[HSE06+BSE] post-aragonite strontium carbonate: E_b^exc of the direct-exciton ground state = 2.229 eV, lowest bright exciton energy = 5.917 eV, refractive index n at 589 nm with electron-hole interaction = 1.794; vs observed: SrCO3 (aragonite type, Pnma): refractive index = 1.62 (average over the principal directions)
[G0W0+BSE] β-acetonitrile (MeCN) in Cmc21, at 2 GPa: E_b^exc of the direct-exciton ground state = 3.180 eV, lowest bright exciton energy = 7.042 eV, refractive index n at 589 nm with electron-hole interaction = 1.612
[HSE06+BSE] tetragonal carbon disulfide in P42/mnm: E_b^exc of the direct-exciton ground state = 2.869 eV, lowest bright exciton energy = 3.226 eV
[HSE06+BSE] rhombohedral CaSrS2O8 in R-3, uniaxial [0001] strain of +0.8%: E_b^exc of the direct-exciton ground state = 1.141 eV, refractive index n at 589 nm with electron-hole interaction = 1.708
[HSE06+BSE] tetragonal silica in I41/amd: E_b^exc of the direct-exciton ground state = 0.729 eV, refractive index n at 589 nm with electron-hole interaction = 1.739; vs observed: SiO2 (quartz, P3121): refractive index = 1.553 (at 589.3 nm, 293 K); SiO2 (α-quartz, P3121): exciton binding energy = 0.6 eV (single crystal, approximate, absorption edge minus first exciton peak)
[G0W0+BSE] tetragonal carbon tetrachloride in I-42m: E_b^exc of the direct-exciton ground state = 3.076 eV, reflectance at 589 nm = 4.926 %, RI at 589 nm = 1.571
[G0W0+BSE] monoclinic Hf2TeOH2Br2 in Pm: E_b^exc of the direct-exciton ground state = 0.347 eV, lowest bright exciton energy = 2.115 eV
[HSE06+BSE] triclinic KHSO3 in P-1, using the KHSeO3 cell parameters: E_b^exc of the direct-exciton ground state = 2.235 eV, lowest bright exciton energy = 4.420 eV, refractive index n at 589 nm with electron-hole interaction = 1.696
[HSE06+BSE] monoclinic BaGeAs2O8 in C2/m: E_b^exc of the direct-exciton ground state = 0.754 eV, lowest bright exciton energy = 4.290 eV, reflectance at 589 nm = 9.318 %, RI at 589 nm = 1.879
[HSE06+BSE] zircon-type ScVO4 in I41/amd, -2.4% uniaxial strain along [001]: E_b^exc of the direct-exciton ground state = 0.542 eV, reflectance at 589 nm = 15.38 %, RI at 589 nm = 2.291
[HSE06+BSE] SiH3F in P21/c, +2.25% shear strain between [001] and [010]: E_b^exc of the direct-exciton ground state = 2.455 eV, lowest bright exciton energy = 5.285 eV, refractive index n at 589 nm with electron-hole interaction = 1.596
[HSE06+BSE] trigonal BiMgRbCl6 in P312, at 1.5 GPa: E_b^exc of the direct-exciton ground state = 1.155 eV, lowest bright exciton energy = 3.933 eV, onset energy of strong light absorption (abs. coeff. 10/μm) = 3.836 eV, reflectance at 589 nm = 11.30 %, RI at 589 nm = 2.013
[G0W0+BSE] NaN3 in R-3m: E_b^exc of the direct-exciton ground state = 4.007 eV, lowest bright exciton energy = 7.405 eV, refractive index n at 589 nm with electron-hole interaction = 1.571; vs observed: refractive index = 1.38 (in the basal plane)
[G0W0+BSE] triclinic C10H6Cl6N2O2 in P-1: E_b^exc of the direct-exciton ground state = 1.229 eV, lowest bright exciton energy = 3.786 eV, refractive index n at 589 nm with electron-hole interaction = 1.841
[HSE06+BSE] trigonal ZrP2O6H2 in P-3m1, -1.6% isotropic strain within the (0001) plane: E_b^exc of the direct-exciton ground state = 1.235 eV, lowest bright exciton energy = 5.570 eV, refractive index n at 589 nm with electron-hole interaction = 1.813
[HSE06+BSE] orthorhombic H5NCl2 in Imm2, sheared by +5.4% between the [010] and [001] axes: E_b^exc of the direct-exciton ground state = 1.193 eV, lowest bright exciton energy = 5.680 eV, refractive index n at 589 nm with electron-hole interaction = 1.685